NaLiHgTe$_2$ (No. 119) / AM05 / volume per atom 28.6 A^3/atom